Simulation summary

We ran HSE on VAlMg2O6 (R3) and found that its computed smallest direct gap is 3.55 eV and its computed band gap in the presence of spin-orbit coupling is 3.45 eV.

When TiInBa2O6 (Fm-3m) is calculated with r²SCAN, the magnetic moment is 0.1 μB per atom.

When La8Ir3Au3N (R-3m) is calculated with r²SCAN, the bare intraband plasma frequency ħω_p is 2.49 eV, the minimum principal-axis bare plasma energy ħω_p,min is 2.24 eV, the energy of the lowest plasmon mode is 11.37 eV, the Q_LSP (−ε′/ε″) at 633 nm is 0.29, the fraction of incident sunlight absorbed by an opaque specimen is 47 % and the T_lum (film thickness 10 nm) is 50 %.

We ran r²SCAN on SnInHf4 (Cmmm) and found that its density of states at the Fermi level with spin-orbit coupling is 0.74 per eV per atom.